Q: What does transition-state theory on ωB97M-V//r²SCAN+rVV10 (no better than guessing on published processes) give for the initial uptake of SiH2I2 after the inhibitor (dimethylamino)trimethylsilane (100 Pa; a layer with a one-molecule gap in each cell wherever it stays, which leaves SiOCH with none) on Si(100)-(2×1), with one H on each dimer atom versus methylated amorphous SiO2 (a model of SiOCH), with 2.8 Si-CH3 and 1.4 OH per nm² (precursor at 10 Pa) (remark: r2SCAN+rVV10 missed its lab check on sticking probabilities; first steps on ideal surfaces, not a film's selectivity; one patch of a glass that a learned potential made; the limits are for a further step that takes 1 s or no time; the slab may have a lower form; this approach missed its lab check on selectivity; uptake on H-terminated Si is rough)?
A: The decadic logarithm of the rate of uptake on H-terminated Si normalised to that on SiOCH (lower bound, 250 °C) is -7.0, the decadic logarithm of the rate of uptake on H-terminated Si normalised to that on SiOCH (lower bound, 400 °C) is -5.0, the decadic logarithm of the rate of uptake on H-terminated Si normalised to that on SiOCH (lower bound, 550 °C) is -3.8, the upper limit of the log10 uptake rate ratio, H-terminated Si vs. SiOCH, at 250 °C is -5.5, the upper limit of the log10 uptake rate ratio, H-terminated Si vs. SiOCH, at 400 °C is -3.9 and the upper limit of the log10 uptake rate ratio, H-terminated Si vs. SiOCH, at 550 °C is -2.8.